Simulation summary

When Hf2AgIn3 [P4/mmm] is calculated with r2SCAN meta-GGA, the average volume per atom is 21 Å³/atom.
We ran r2SCAN meta-GGA on monoclinic cobalt iridium sulfide (Co4IrS8) [C2/m] and found that its average volume per atom is 15 Å³/atom.